Computed values

According to r2SCAN+rVV10, Y<sub>6</sub>Sb<sub>2</sub>AsSe<sub>3</sub> (C2/m) has an elastic tensor component C<sub>46</sub> of -11.6 GPa.